Calculated properties

ωB97M-V/SMD//B3LYP-D4 with no outer waters run on MoO3(HPO4)²⁻ (aq), tetrahedral, singlet, ligand bound by 1 phosphoryl O, protonated at phosphoryl O; ligand, in any protonation state: phosphate finished: Wiberg index for Mo bonding to the phosphoryl O of the ligand = 0.64, lowest Mo–oxo Wiberg bond index = 1.50, maximum Mo–O(oxo) Wiberg bond index (WBI) = 1.51